Computed values

At the GFN1-xTB (tight binding) level, trigonal ordered Ge₀.₂₅Si₀.₇₅ (#156) (+1% biaxial strain in the (10-10) plane) shows a ΔE vs. the undeformed cell of 2.229 meV atom⁻¹ and a half-trace of the in-plane stress tensor (compression negative) of 1.564 GPa.
According to GFN1-xTB (tight binding), trigonal Al₅As₅GaP (#156) (-2.25% biaxial strain in the (0001) plane, other dimensions held) has a ΔE vs. the undeformed cell of 10.56 meV atom⁻¹ and a half-trace of the in-plane stress tensor (compression negative) of -4.605 GPa.
According to non-SCC DFTB (tight binding), 3C-carborundum (+3% biaxial strain in the (001) plane) has a ΔE vs. the undeformed cell of 23.42 meV atom⁻¹ and a half-trace of the in-plane stress tensor (compression negative) of 10.94 GPa.
At the DFT (LDA) level, wurtzite gallium monoarsenide (#186) (+1.2% biaxial strain in the (0001) plane) shows a ΔE vs. the undeformed cell of 3.478 meV atom⁻¹ and a half-trace of the in-plane stress tensor (compression negative) of 2.023 GPa.
At the MACE-MPA-0 (machine-learned potential) level, orthorhombic silicon(IV) oxide (#33) (-0.8% uniaxial strain along [001]) shows a ΔE vs. the undeformed cell of 0.194 meV atom⁻¹ and a uniaxial tensile stress (negative in compression) of -0.498 GPa.
At the CHGNet 0.3.0 (machine-learned potential) level, a two-dimensional crystal of Se₄SnTa (+3% uniaxial strain along a shortest lattice vector) shows a ΔE vs. the undeformed cell of 2.007 meV atom⁻¹ and a uniaxial membrane stress (negative in compression) of 0.491 N/m.
According to PBE+D3(BJ), W2Mo2Se5Te3 (P3m1) (+2.4% shear strain between [11-20] and [1-100]) has a ΔE vs. the undeformed cell of 2.673 meV atom⁻¹ and a τ of 1.666 GPa.
At the WC level, thenardite (Na2SO4) (Fddd) (+4.5% biaxial strain in the (001) plane, other dimensions held) shows a ΔE vs. the undeformed cell of 14.12 meV atom⁻¹ and a half-trace of the in-plane stress tensor (compression negative) of 3.369 GPa.
At the MACE-MPA-0 (machine-learned potential) level, BaZrAl8 (C2/m) (+3.6% uniaxial strain along [010]) shows a ΔE vs. the undeformed cell of 4.101 meV atom⁻¹ and a uniaxial tensile stress (negative in compression) of 1.560 GPa.
At the SevenNet-l3i5 (machine-learned potential) level, In2GaAlO6 (R3) (-0.75% biaxial strain in the (11-20) plane) shows a ΔE vs. the undeformed cell of 1.089 meV atom⁻¹ and a half-trace of the in-plane stress tensor (compression negative) of -2.136 GPa.
According to CHGNet 0.3.0 (machine-learned potential), orthorhombic ordered Ba₀.₅Sr₀.₅Zr₀.₅Ti₀.₅O₃ (#47) (-0.8% uniaxial strain along [010]) has a ΔE vs. the undeformed cell of 0.537 meV atom⁻¹ and a uniaxial tensile stress (negative in compression) of -1.588 GPa.
At the DFT (LDA) level, CuBiSCl2 (Cmcm) (+1% uniaxial strain along [100]) shows a ΔE vs. the undeformed cell of 0.276 meV atom⁻¹ and a uniaxial tensile stress (negative in compression) of 0.434 GPa.